Calculated properties

Bi7Ta3O18 [P1] by r²SCAN => mean Bader basin volume (Bi) 18.8 Å³, mean Bader basin volume (Ta) 9.1 Å³, mean Bader basin volume (O) 14.0 Å³
TlInHfF6 [P4_2nm] by r²SCAN => mean Bader basin volume (Tl) 34.4 Å³, mean Bader basin volume (In) 33.5 Å³, mean Bader basin volume (Hf) 9.8 Å³, mean Bader basin volume (F) 17.6 Å³
Sr2RuCu3Ge4 [P-4m2] by r²SCAN => mean Bader basin volume (Sr) 17.7 Å³, mean Bader basin volume (Ru) 20.7 Å³, mean Bader basin volume (Cu) 15.8 Å³, mean Bader basin volume (Ge) 20.4 Å³
Ce3ScHf2P6 [C2/m] by r²SCAN => mean Bader basin volume (Ce) 20.2 Å³, mean Bader basin volume (Sc) 10.9 Å³, mean Bader basin volume (Hf) 13.9 Å³, mean Bader basin volume (P) 26.5 Å³
Rb3Y2PuTe6 [C2/m] by r2SCAN+rVV10 => mean Bader basin volume (Rb) 29.7 Å³, mean Bader basin volume (Y) 16.7 Å³, mean Bader basin volume (Pu) 23.5 Å³, mean Bader basin volume (Te) 50.4 Å³
La4Zn2N [C2/m] by r²SCAN => mean Bader basin volume (La) 27.3 Å³, mean Bader basin volume (Zn) 29.5 Å³, mean Bader basin volume (N) 14.9 Å³
Rb2AuBr [Cmcm] by r2SCAN+rVV10 => mean Bader basin volume (Rb) 29.6 Å³, mean Bader basin volume (Au) 42.3 Å³, mean Bader basin volume (Br) 48.1 Å³
Ti2MoAu2 [Cmmm] by r²SCAN => mean Bader basin volume (Ti) 10.2 Å³, mean Bader basin volume (Mo) 20.1 Å³, mean Bader basin volume (Au) 22.8 Å³
RaFe2S4 [I4/m] by r²SCAN => mean Bader basin volume (Ra) 31.5 Å³, mean Bader basin volume (Fe) 11.2 Å³, mean Bader basin volume (S) 28.0 Å³
Mg2Pd4Ag3 [C2/m] by r²SCAN => mean Bader basin volume (Mg) 5.7 Å³, mean Bader basin volume (Pd) 19.7 Å³, mean Bader basin volume (Ag) 18.0 Å³
SrFe(PO4)2 [P-1] by r2SCAN+U => mean Bader basin volume (Sr) 17.1 Å³, mean Bader basin volume (Fe) 7.9 Å³, mean Bader basin volume (P) 2.8 Å³, mean Bader basin volume (O) 15.6 Å³
Ca2CuF6 [P4_2/mnm] by r2SCAN+U => mean Bader basin volume (Ca) 11.8 Å³, mean Bader basin volume (Cu) 9.1 Å³, mean Bader basin volume (F) 15.7 Å³
VPt6Al [P4/mmm] by r²SCAN => mean Bader basin volume (V) 9.0 Å³, mean Bader basin volume (Pt) 17.3 Å³, mean Bader basin volume (Al) 5.3 Å³
ordered Mg0.75Zn0.25Rh [R-3m] by r²SCAN => mean Bader basin volume (Mg) 5.0 Å³, mean Bader basin volume (Rh) 22.0 Å³, mean Bader basin volume (Zn) 11.7 Å³
Sr8PtBi5 [I-4] by r2SCAN+rVV10 => mean Bader basin volume (Sr) 21.7 Å³, mean Bader basin volume (Pt) 45.5 Å³, mean Bader basin volume (Bi) 55.4 Å³
CuAsTe [Pnma] by r²SCAN => mean Bader basin volume (Cu) 16.4 Å³, mean Bader basin volume (As) 24.5 Å³, mean Bader basin volume (Te) 33.2 Å³
Ag5AuTe3 [C2/c] by r²SCAN => mean Bader basin volume (Ag) 20.8 Å³, mean Bader basin volume (Au) 24.9 Å³, mean Bader basin volume (Te) 29.9 Å³
Sr3Ru4Ge4 [I-43m] by r²SCAN => mean Bader basin volume (Sr) 18.9 Å³, mean Bader basin volume (Ru) 20.5 Å³, mean Bader basin volume (Ge) 22.5 Å³
YAlS3 [R-3] by r²SCAN => mean Bader basin volume (Y) 14.5 Å³, mean Bader basin volume (Al) 4.9 Å³, mean Bader basin volume (S) 28.7 Å³
Rb2Ag2SnTe4 [Fmm2] by r2SCAN+rVV10 => mean Bader basin volume (Rb) 27.5 Å³, mean Bader basin volume (Ag) 22.7 Å³, mean Bader basin volume (Sn) 24.6 Å³, mean Bader basin volume (Te) 43.4 Å³
Y6GaSe4 [Cmcm] by r2SCAN+rVV10 => mean Bader basin volume (Y) 18.5 Å³, mean Bader basin volume (Ga) 39.0 Å³, mean Bader basin volume (Se) 30.9 Å³
Gd4CoCd [F-43m] by r²SCAN => mean Bader basin volume (Gd) 24.7 Å³, mean Bader basin volume (Co) 27.2 Å³, mean Bader basin volume (Cd) 31.6 Å³
Zr3Al [I4/mmm] by r²SCAN => mean Bader basin volume (Zr) 20.2 Å³, mean Bader basin volume (Al) 24.2 Å³
Fr2CuSb [Cmcm] by r2SCAN+rVV10 => mean Bader basin volume (Fr) 44.5 Å³, mean Bader basin volume (Cu) 25.5 Å³, mean Bader basin volume (Sb) 48.7 Å³